Al10BeC4N12Si5 (space group P3m1, No. 156); hybrid DFT (HSE06); magnetization M: 0.0 Bohr magnetons per atom